Tl₂MnGeTe₄ (I-42m, No. 121), +1.2% isotropic strain within the (001) plane | RPBE | magnetization M 0.00 μ_B/atom
Rb₃PdFeO₄ (Cmcm, No. 63) | r2SCAN meta-GGA | magnetization M 0.00 μ_B/atom
BaMnSb₂ (I4/mmm, No. 139), uniaxially strained by -0.75% along [001] | r2SCAN+rVV10 | magnetization M 0.00 μ_B/atom
KAgFeO2 (Cccm) | r2SCAN meta-GGA | magnetization M 0.00 μ_B/atom